First-principles data

At the DFT (PBE) level, the (100) surface plane of LaGeSn [I-4m2] (8.7 Å film) shows an avg. NN distance rNN of 2.845 Å, a slab thickness between the outermost nuclei of 7.277 Å and a smallest interatomic separation of 2.626 Å.
According to DFT (PBE), the (11-20) surface plane of BaSrO2 [R-3m] (9.6 Å film) has an avg. NN distance rNN of 2.512 Å, a slab thickness between the outermost nuclei of 7.651 Å and a smallest interatomic separation of 2.457 Å.
According to r2SCAN+D3(BJ), a sheet of SnGeS4 [I41/a] (3 layers) has an avg. NN distance rNN of 2.260 Å, a thickness t measured between outermost atomic centres of 14.03 Å and an average spacing between adjacent layers of 5.554 Å.
According to DFT (PBE), the (100) surface plane of LaPd2Si2 [I4/mmm] (4.3 Å film) has an avg. NN distance rNN of 2.530 Å, a slab thickness between the outermost nuclei of 2.338 Å and a smallest interatomic separation of 2.423 Å.
At the DFT (PBEsol) level, the (100) surface plane of RhNiAs [P4/nmm] (5.3 Å film) shows an avg. NN distance rNN of 2.353 Å, a slab thickness between the outermost nuclei of 3.665 Å and a smallest interatomic separation of 2.314 Å.
At the r2SCAN meta-GGA level, the (100) surface plane of HfZr5Au2Ag [Fmm2] (4.6 Å film) shows an avg. NN distance rNN of 2.823 Å, a slab thickness between the outermost nuclei of 3.108 Å and a smallest interatomic separation of 2.803 Å.
At the DFT (PBEsol) level, the (001) surface plane of keatite (silicon dioxide) (4.6 Å film) shows an avg. NN distance rNN of 1.584 Å, a slab thickness between the outermost nuclei of 4.207 Å and a smallest interatomic separation of 1.539 Å.
According to DFT (PBE), the (11-20) surface of MnBi [P63/mmc] (6.5 Å film) has an avg. NN distance rNN of 2.824 Å, a slab thickness between the outermost nuclei of 4.338 Å and a smallest interatomic separation of 2.779 Å.